DFT results

Compound  Case  Theory  Remark  C_Q(⁶⁷Zn) [MHz]
underdense amorphous InGaZnO4 of density 5.24 g/cm³  Zn atom (bonded to 4 O; 2.43 Å from the defect) at interstitial H (charge +1; as a hydroxyl; nearest metals Zn at 2.4 Å, In at 2.6 Å, In at 2.9 Å, In at 3.1 Å and Ga at 3.2 Å)  HSE06 on r2SCAN geometries  such values missed their lab check; a learned potential made the glass  -22.0